We ran HSEsol on Ni2Fe2Co2Pd in Cm, No. 8 (R3m ordering, 0% unlike pairs) and found that its theoretical energy band gap is 0.00 eV.
We ran SCAN+rVV10 on Ca2LaInS4 in P2/m, No. 10 (+2.4% biaxial strain parallel to (001)) and found that its volume per atom is 25.8 Å³/atom.
We ran N12 on PtPd2Cu9 in I4/mmm, No. 139 (I4/mmm ordering, 56% unlike pairs) (remark: doubtful: it includes the strain energy of another functional's geometry) and found that its ΔEf is -0.13 eV atom⁻¹.
We ran HSE06+D3(BJ) on NbSn2SSe5 in P3m1, No. 156 (under 1.5 GPa) and found that its theoretical energy band gap is 0.00 eV.
When weberite-type La3NbO7 in Pnma, No. 62 (+2.4% (100) biaxial strain, out-of-plane dimension fixed) is calculated with r²SCAN+SOC (remark: doubtful), the me* is 1.52 m_0.
When TiVMo2O6 in R3, No. 146 is calculated with DFT (r2SCAN) (remark: doubtful: the run may have ended in a false, metastable or unconverged electronic or spin state), the volume per atom is 10.5 Å³/atom.
When Pd5Ag2Te in I4mm, No. 107 is calculated with MS-B86bl, the volume per atom is 16.3 Å³/atom.
We ran DFT (r2SCAN) on In4Al2P5As in P3m1, No. 156 and found that its hole conductivity effective mass (directional harmonic mean) is 0.269 m_0.
When Ti5Fe4Ir in P4/mmm, No. 123 is calculated with DFT (PBEsol), the vt (polycrystal) is 3.216 km s⁻¹ and the elastic Debye temperature θD is 457.6 K.
When Hf3GeO8 in I-42m, No. 121 is calculated with hybrid DFT (HSE06), the theoretical energy band gap is 6.37 eV.
When Ga5P2AsSb2 in I-4m2, No. 119 is calculated with PET-OMAD-S+D3(BJ) (machine-learned potential), the B0 is 68 GPa.
We ran DFT (r2SCAN) on chalcopyrite MgGeP2 (under 6 GPa) and found that its volume per atom is 20.5 Å³/atom.